First-principles data

amorphous In-Ga-Zn oxide (In:Ga:Zn = 10:1:1), In atom (bonded to 5 O; 3.89 Å from the defect) at an O vacancy with one H 3.6 Å away (charge -1; as H on metal; the missing O was bonded to 3 In and 1 Zn; the metals nearest to the vacant site are In at 1.7 Å, In at 2.0 Å, In at 2.3 Å, In at 3.5 Å and In at 3.9 Å) / HSE06 on r²SCAN geometries (remark: such values missed their lab check, which had only other elements; a learned potential made the glass; it may ionize in a larger cell; metals trap two of the electrons, and in HSE06 such forms are almost never as stable as charge +1; the sign means little, as η is near 1) / quadrupole coupling C_Q of ¹¹⁵In: 129 MHz
amorphous In2O3, In atom (bonded to 6 O at 2.12 to 2.37 Å), defect-free, quenched sample 6 / r²SCAN with semicore states (remark: such values missed their lab check, which had only other elements; a learned potential made the glass; the sign means little, as η is near 1) / quadrupole coupling C_Q of ¹¹⁵In: -122 MHz
amorphous ternary oxide containing indium and zinc in a mole ratio of 1 to 1, In atom (bonded to 5 O; 3.63 Å from the defect) at an O vacancy (charge +2; the missing O was bonded to 4 In; nearest metals In at 2.2 Å, In at 2.3 Å, In at 2.4 Å, In at 2.8 Å and Zn at 3.2 Å) / LAK on r²SCAN geometries (remark: such values missed their lab check, which had only other elements; a learned potential made the glass) / quadrupole coupling C_Q of ¹¹⁵In: 313 MHz
amorphous ternary oxide containing indium and gallium in a mole ratio of 3 to 1, In atom (bonded to 6 O at 2.09 to 2.24 Å), defect-free, quenched sample 8 / LAK on r²SCAN geometries (remark: such values missed their lab check, which had only other elements; a learned potential made the glass) / quadrupole coupling C_Q of ¹¹⁵In: -159 MHz
amorphous ternary oxide containing indium and gallium in a mole ratio of 2 to 1, In atom (bonded to 5 O and 2 H; to 6 O without the defect; 2.04 Å from the defect) at an O vacancy holding two H (charge 0; as two H on metals; the missing O was bonded to 2 In and 2 Ga; nearest metals In at 1.9 Å, Ga at 2.1 Å, In at 2.1 Å, Ga at 2.9 Å and Ga at 3.4 Å) / LAK on r²SCAN geometries (remark: such values missed their lab check, which had only other elements; a learned potential made the glass; includes a lasting rearrangement of the glass) / quadrupole coupling C_Q of ¹¹⁵In: 189 MHz
amorphous ternary oxide containing indium and zinc in a mole ratio of 2 to 1, In atom (bonded to 6 O; 2.99 Å from the defect) at interstitial H (charge +1; as a hydroxyl; nearest metals In at 2.6 Å, In at 2.7 Å, In at 2.8 Å, In at 2.9 Å and In at 3.0 Å) / LAK on r²SCAN geometries (remark: such values missed their lab check, which had only other elements; a learned potential made the glass) / quadrupole coupling C_Q of ¹¹⁵In: 196 MHz
amorphous In-Ga-Zn oxide (In:Ga:Zn = 2:3:1), In atom (bonded to 6 O; 2.76 Å from the defect) at interstitial H (charge +1; as a hydroxyl; nearest metals Ga at 2.5 Å, In at 2.6 Å, In at 2.8 Å, In at 2.8 Å and In at 3.1 Å) / r2SCAN (remark: such values missed their lab check, which had only other elements; a learned potential made the glass) / quadrupole coupling C_Q of ¹¹⁵In: 155 MHz / field-gradient asymmetry η: 0.66
amorphous In-Zn oxide (In:Zn = 5:1), In atom (bonded to 6 O at 2.03 to 2.35 Å), defect-free, quenched sample 6 / LAK on r²SCAN geometries (remark: such values missed their lab check, which had only other elements; a learned potential made the glass) / quadrupole coupling C_Q of ¹¹⁵In: -246 MHz
amorphous oxide with a metal composition of In:Ga:Zn = 3:2:1, In atom (bonded to 6 O; 3.96 Å from the defect) at an O vacancy holding one H (charge +1; as H on metal; the missing O was bonded to 2 In, 1 Ga and 1 Zn; nearest metals Ga at 1.9 Å, Zn at 2.1 Å, In at 2.3 Å, In at 2.7 Å and In at 3.2 Å) / LAK on r²SCAN geometries (remark: such values missed their lab check, which had only other elements; a learned potential made the glass) / quadrupole coupling C_Q of ¹¹⁵In: -158 MHz